ScLiZnAl in F-43m / GGA-PBEsol / volume: 16 Å³ per atom